Si-Si cleavage reaction between F⁻(aq) and the Si(SiH<sub>3</sub>)(OH)<sub>2</sub>-SiH<sub>3</sub> cluster model of silicon, no additional explicit waters, 1 M etchant, associative pathway by r2SCAN-D4/SMD//B3LYP-D4 (remark: this method missed its lab check; with so few waters the barrier may be far off) -> effective activation Gibbs energy at 25 °C (maximum rise above the lowest preceding minimum, reactants included) 21.7 kJ mol⁻¹, log10 k (Eyring, per bond, k in s⁻¹, 25 °C, 1 M etchant) 9.0
amorphous indium gallium zinc oxide with an atomic ratio of In:Ga:Zn = 1:3:2, 96 O atoms, defect-free quenched configuration #8 by DFT-r2SCAN (remark: not checked against measurements; a learned potential made the glass) -> mean initial-state ΔE<sub>B</sub>(O 1s) for the 14 sites with 1 In + 2 Ga coordination (zero at the mean of all O sites) 0.05 eV, mean initial-state O 1s BE shift from the all-site mean for the 6 sites with 1 In, 2 Ga and 1 Zn nearest neighbours 0.02 eV, mean initial-state O 1s BE shift from the all-site mean for the 9 sites with 1 In, 1 Ga and 1 Zn nearest neighbours -0.33 eV, mean initial-state O 1s BE shift from the all-site mean for the 9 sites with 1 In, 1 Ga and 2 Zn nearest neighbours 0.18 eV, mean initial-state ΔE<sub>B</sub>(O 1s) for the 4 sites with 1 In + 2 Zn coordination (zero at the mean of all O sites) -0.58 eV
Nb4N3 (I4/mmm), B migration by the interstitial mechanism, on the way B takes a site of N and pushes that atom out by RPBE on rescaled r2SCAN geometries (remark: not checked against measurements; a lower path may have been missed) -> diffusion barrier in the (001) plane without zero-point correction 4.35 eV, ZPE-corrected (001) in-plane migration barrier (ZPE from r2SCAN) 4.32 eV
zinc-blende InP, defect pair of a cadmium-for-indium substitution and a hydrogen interstitial, trigonal C_3v center, charge q = 0 by PBEsol at r2SCAN's lattice -> H-P bond distance at the defect in the 64-site cell with one k-point 1.434 Å
θ-CuAl<sub>2</sub> (211) twin boundary with Ta replacing Al, solute coverage of 1.36 nm⁻² by RPBE (remark: not checked against measurements; may include another fault beside the boundary) -> segregation energy at the most favorable site relative to the corresponding bulk CuAl<sub>2</sub> site, negative if segregating -0.60 eV
amorphous In-Ga-O with In:Ga = 2:1, O atom (bonded to 3 In; 2.69 Å from the defect) at an O vacancy holding one H (charge -1; as H on metal; the missing O was bonded to 2 In and 2 Ga; nearest metals In at 1.9 Å, Ga at 2.1 Å, In at 2.2 Å, Ga at 2.3 Å and Ga at 3.4 Å) by DFT-r2SCAN (remark: not checked against measurements; a learned potential made the glass; it may ionize in a larger cell; metals trap two of the electrons, and in HSE06 such forms are almost never as stable as charge +1; includes a lasting rearrangement of the glass; without the cell's charged background, about 0.2 eV higher per unit of positive charge; with the core hole its sign may differ) -> initial-state O 1s core-level shift (CLS) from the mean O binding energy in the defect-free film -0.48 eV, O 1s BE shift (initial state only, same atom, defective minus pristine) 0.18 eV
amorphous In-Zn-O with In:Zn = 2:1, O atom (bonded to 2 In and 2 Zn; 3.16 Å from the defect) at an O vacancy holding two H (charge +2; as one H on metal and a hydroxyl; the missing O was bonded to 4 In; nearest metals In at 1.9 Å, In at 2.0 Å, In at 2.4 Å, In at 2.6 Å and In at 3.3 Å) by DFT-r2SCAN (remark: such values missed their lab check; a learned potential made the glass; includes a lasting rearrangement of the glass) -> electric quadrupole coupling constant C_Q of the O-17 nucleus 2.52 MHz, electric field gradient asymmetry parameter 0.54
one calcium atom on free-standing monolayer 1H-TaS<sub>2</sub> with oxygen in place of one sulfur of the upper face by RPBE on rev-vdW-DF2 geometries (remark: not checked against measurements) -> energy barrier for penetration through the sheet from above, measured from the landing site 5.18 eV, out-of-plane diffusion barrier across the sheet from the bottom side, from the landing site 4.77 eV